Calculations on Bi2 cluster adsorbed on clean GaN(101̄0) (unreacted with the surface) with r²SCAN+rVV10 (remark: this method missed its lab check) yield an energy of the heaped or upright form less the flat-lying form of 2.65 eV.
Calculations on Rh4 cluster adsorbed on clean IrO₂(110) (unreacted with the surface) with GGA-PBEsol (remark: the same calculation in r2SCAN+rVV10 missed its lab check; may include a change of the surface itself; the thin slab distorts) yield an energy of the heaped or upright form less the flat-lying form of 0.82 eV.